copper dialuminide [I4/mcm], hafnium diffusion by exchange with a vacancy, Al-substitutional, in a pair with V_Al, rich limits at Δμi = 0 or zero vacancy formation energy, whichever is reached first, without other compounds | RPBE on r²SCAN geometries (remark: the same calculation in r2SCAN missed its lab check; diffusion in real samples may be far faster) | Cu-rich activation energy for diffusion via equilibrium vacancies: 1.68 eV | Al-rich activation energy for diffusion via equilibrium vacancies: 1.90 eV
Ti3SiC2 [P63/mmc], Co migration by the vacancy mechanism, on Si's site, paired with a vacancy of Si | PBEsol on r²SCAN geometries (remark: the same calculation in r2SCAN missed its lab check; a lower path may be missing; diffusion in real samples may be far faster) | activation energy for diffusion including the vacancy formation energy relative to bulk silicon: 3.20 eV
nickel monoaluminide [Pm3̄m], gallium diffusion by exchange with a vacancy, Al-substitutional, in a pair with V_Al, rich limits at Δμi = 0 or zero vacancy formation energy, whichever is reached first, without other compounds | r²SCAN (remark: this method missed its lab check; an upper bound; diffusion in real samples may be far faster) | Ni-rich activation energy for diffusion via equilibrium vacancies: 2.94 eV | Al-rich activation energy for diffusion via equilibrium vacancies: 3.99 eV
dititanium nitride [P4₂/mnm], copper diffusion by exchange with a vacancy, Ti-substitutional, in a pair with V_Ti, rich limits at Δμi = 0 or zero vacancy formation energy, whichever is reached first, without other compounds | RPBE on r²SCAN geometries (remark: the same calculation in r2SCAN missed its lab check; diffusion in real samples may be far faster) | Ti-rich activation energy for diffusion via equilibrium vacancies: 5.26 eV | N-rich activation energy for diffusion via equilibrium vacancies: 3.48 eV
ditantalum carbide [P3̄m1], molybdenum diffusion by exchange with a vacancy, Ta-substitutional, in a pair with V_Ta, rich limits at Δμi = 0 or zero vacancy formation energy, whichever is reached first, without other compounds | RPBE on r²SCAN geometries (remark: the same calculation in r2SCAN missed its lab check; diffusion in real samples may be far faster) | Ta-rich activation energy for diffusion via equilibrium vacancies: 8.20 eV | C-rich activation energy for diffusion via equilibrium vacancies: 7.21 eV
ZrN [Fm-3m], Co migration by the vacancy mechanism, on N's site, paired with a vacancy of N, rich limits set by the pure elements or spontaneous vacancies, ignoring other compounds | optB86b-vdW on r²SCAN geometries (remark: the same calculation in r2SCAN missed its lab check; diffusion in real samples may be far faster) | Zr-rich activation energy for diffusion via equilibrium vacancies: 2.93 eV | N-rich activation energy for diffusion via equilibrium vacancies: 5.75 eV
TiN [Fm-3m], Cu migration by the vacancy mechanism, on Ti's site, paired with a vacancy of Ti, rich limits set by the pure elements or spontaneous vacancies, ignoring other compounds | PBEsol on r²SCAN geometries (remark: the same calculation in r2SCAN missed its lab check; diffusion in real samples may be far faster) | Ti-rich activation energy for diffusion via equilibrium vacancies: 5.56 eV | N-rich activation energy for diffusion via equilibrium vacancies: 3.02 eV
elemental rhodium [Fm3̄m], titanium diffusion by exchange with a vacancy, occupying the Rh lattice site, associated with a missing Rh atom | optB86b-vdW on r²SCAN geometries (remark: the same calculation in r2SCAN missed its lab check on differences between solutes) | activation energy for diffusion including vacancy formation, thermal equilibrium vacancies: 3.91 eV | Q at fixed vacancy concentration: 1.86 eV